rutile germanium oxide, germanium-site vacancy adjacent to hydrogen at an interstitial site (V_Ge–H_i), charge -2, spin 1/2, about Cs symmetry, nucleus: Ge with 6 O at 1.78 to 1.95 Å, 3.37 Å from the atom with the most spin, mean of 2 alike by PBEsol on HSE06 geometries → ⁷³Ge NQCC (eQV_zz/h) 39.8 MHz, integrated spin magnetization in the atom's Voronoi volume -0.001 electrons